Simulation summary

formula; space group; method; result
tetragonal Nb₅GaP₂; I4/mcm; DFT (r2SCAN); "per-atom electron population of the occupied P(3p) states 3.4; normalized first moment of the occupied P 3p projected density of states about E_F -5.31 eV"
InHF; C2/m; hybrid DFT (HSE06); computed SOC-corrected band gap 0.00 eV
orthorhombic La₈MgAl₂; Immm; DFT (r2SCAN); "Fermi-level DOS projected onto La 5d orbitals (per eV per La atom) 1.30; Fermi-level DOS projected onto La 4f orbitals (per eV per La atom) 0.14; Fermi-level DOS projected onto Al 3p orbitals (per eV per Al atom) 0.43"
monoclinic (O₂)Bi₂F₇; C2/m; r2SCAN+rVV10; maximum sphere-projected spin moment 0.50 Bohr magnetons
orthorhombic Ba₂Ni₂CuN₂; Cmce; DFT (r2SCAN); "magnitude of e²qQ/h at the Ni site 19.8 MHz; highest-frequency Ni NQR line 10.1 MHz; EFG V_zz (Cu) -7.36 ×10²¹ V/m²; EFG asymmetry parameter η at the Cu site 0.90; magnitude of e²qQ/h at the Cu site 39.1 MHz; highest-frequency Cu NQR line 22.1 MHz"
triclinic LiLa₄Mn₃O₁₂; P1̄; hybrid DFT (HSE06); computed energy gap 0.0 eV
SrMo2O2(P2O7)2; P21/c; r2SCAN+U; "stiffness coefficient c44 29.7 GPa; stiffness coefficient c55 44.9 GPa; stiffness coefficient c66 48.5 GPa; stiffness coefficient c15 -14.1 GPa; stiffness coefficient c25 0.6 GPa; stiffness coefficient c35 -24.3 GPa"
TmMo6S8; R-3; DFT (r2SCAN); "absorption cross section per unit volume of a small sphere in water from 400 to 700 nm 8.1 μm²/μm³; absorption cross section per unit volume of a small sphere in water from 700 to 1350 nm 1.1 μm²/μm³"
monoclinic C₁₀H₈N₂; P2₁/c; r2SCAN+rVV10; "⟨q_Bader⟩(C) 0.27 e; ⟨q_Bader⟩(H) 0.06 e; ⟨q_Bader⟩(N) -1.61 e"
Sc2FeAuC; P4/mmm; DFT (r2SCAN); "per-atom electron population of the occupied Sc(3d) states 1.8; normalized first moment of the occupied Sc 3d projected density of states about E_F -2.40 eV; per-atom electron population of the occupied Fe(3d) states 6.7; normalized first moment of the occupied Fe 3d projected density of states about E_F -2.39 eV; per-atom electron population of the occupied Au(5d) states 9.6; normalized first moment of the occupied Au 5d projected density of states about E_F -4.92 eV"
monoclinic CmTaO₄; P2/c; DFT (r2SCAN); "stiffness coefficient c11 288 GPa; stiffness coefficient c12 104 GPa; stiffness coefficient c13 131 GPa; stiffness coefficient c22 198 GPa; stiffness coefficient c23 100 GPa; stiffness coefficient c33 296 GPa"
hexagonal PdZn₅; P6̄2m; DFT (r2SCAN); compression modulus 118 GPa
orthorhombic NaCuSc₂Se₄; Cmcm; DFT (r2SCAN); "a-axis electron effective mass 0.37 m0; effective electron mass in the b direction 1.7 m0; electron effective mass m_e* along the c direction 12 m0"
orthorhombic RbY(SeO₃)₂; Pnma; r2SCAN shifted to the HSE06 gap; "static refractive index n(0) 1.74; electronic dielectric constant 3.03; refractive index at 589 nm 1.77; optical anisotropy Δn in the long-wavelength limit 0.102; Δn(589 nm) 0.110; ν_d 41"
tetragonal YMn₄Ga₄Al₄; I4/mmm; DFT (r2SCAN); "Drude plasma frequency 3.65 eV; rms band velocity at the Fermi level 4.20 ×10⁵ m/s; bulk resistivity × electron mean free path 18.0 ×10⁻¹⁶ Ω m²; plasma frequency along the direction where it is lowest 3.63 eV; maximum plasma frequency 3.69 eV; resistivity–mean free path product along the best axis 16.7 ×10⁻¹⁶ Ω m²"
Sc2MgMnC; P4/mmm; DFT (r2SCAN); "per-atom electron population of the occupied Sc(3d) states 2.0; normalized first moment of the occupied Sc 3d projected density of states about E_F -1.59 eV; per-atom electron population of the occupied Mn(3d) states 5.6; normalized first moment of the occupied Mn 3d projected density of states about E_F -2.73 eV; per-atom electron population of the occupied C(2p) states 3.6; normalized first moment of the occupied C 2p projected density of states about E_F -3.02 eV"
C5H13ClN2O2S; P21/m; r2SCAN+rVV10; "⟨q_Bader⟩(C) 0.19 e; ⟨q_Bader⟩(H) 0.15 e; ⟨q_Bader⟩(O) -1.39 e; ⟨q_Bader⟩(N) -1.22 e; ⟨q_Bader⟩(S) 3.11 e; ⟨q_Bader⟩(Cl) -0.77 e"
Mg8Ag2Sn; Imm2; DFT (r2SCAN); "stiffness coefficient c44 19.5 GPa; stiffness coefficient c55 24.5 GPa; stiffness coefficient c66 18.9 GPa"
Ag2GaSbS4; Pmn21; DFT (r2SCAN); "band gap pressure coefficient -49.7 meV/GPa; computed band-gap deformation potential dE_g/d ln V 2.21 eV; computed direct-gap volume deformation potential a_V 1.30 eV; bulk modulus 44.5 GPa"
Pb4La2O7; P-1; r2SCAN+rVV10; "⟨q_Bader⟩(Pb) 1.19 e; ⟨q_Bader⟩(La) 2.16 e; ⟨q_Bader⟩(O) -1.30 e"
monoclinic C₈H₁₂CdN₈O₄; P2₁/c; r2SCAN+rVV10; stiffness coefficient c46 -1.4 GPa
tetragonal MgFeTiO₄; P4₁; r2SCAN+U; effective mass of electrons 1.70 m0
trigonal RbMgAcCl₆; P3̄1c; r2SCAN+rVV10; V/N 33 Å³/atom
NbW2Mo5; I4/mmm; DFT (r2SCAN); "smallest molybdenum–molybdenum separation d_min 2.75 Å; Nb–Mo nearest-neighbor distance 2.75 Å; W–Mo nearest-neighbor distance 2.75 Å"